We ran MGGAC on ScFe4As2 in #136 and found that its theoretical band gap is 0.00 eV.
We ran DFT (r2SCAN) on N_{O} (site 1 of 4) in MgNiP2O7 in #5 (substituted fraction x = 1/21) and found that its ΔE_sub is 4.47 eV.
When Au substituting for Pt in Zr2PtSi2 in P4/mbm (1 in 6) is calculated with DFT (LDA) (remark: doubtful: it includes the strain energy of another functional's geometry), the ΔE_sub is 1.37 eV.
When the (001) surface of MgPb2S3 in Immm (12.2 Å film) is calculated with MS1, the theoretical smallest valence-to-conduction band gap at the same k-point is 1.504 eV.
We ran vdW-DF on Lu_{Nb} (next to 5 Au and 9 Nb) in Nb3Au2 in #139 (substituted fraction x = 1/15) (remark: doubtful: it includes the strain energy of another functional's geometry) and found that its ΔE_sub is -0.43 eV.
We ran DFT (r2SCAN) on the UWC2(001) surface in #62 (11.0 Å thick layer) and found that its density of states within about 0.2 eV of the Fermi energy is 1.002 states/eV per atom.
We ran HISS on the CdAlSbS(11-20) surface in #160 (10.6 Å thick layer) and found that its theoretical band gap is 2.14 eV.
We ran PBEsol+DMFT on CoSi in #166 and found that its max. long-lived d moment (PM state) is 0.266 Bohr magnetons, its maximum equal-time d-shell moment is 1.314 Bohr magnetons and its quasiparticle mass renormalization is 1.443.
We ran PET-MAD-S 1.6 (machine-learned potential) on Sc6In2N in #225 (remark: without LO-TO splitting) and found that its highest Γ-point phonon frequency is 465 cm⁻¹.
When Si_{In} (next to 12 Cu, 3 In and 1 Mg) in MgCu8In3 in #156 (substituted fraction x = 1/9) is calculated with HISS, the density of states within about 0.4 eV of the Fermi energy is 0.159 states/eV per atom.
When the (100) surface of YFeIrSi2 in I-4m2 (8.0 Å film) is calculated with N12, the work function Φ is 4.00 eV.
When Zr2ScIr6Co3 in #12 is calculated with BEEF-vdW, the enthalpy of formation is -0.51 eV/atom.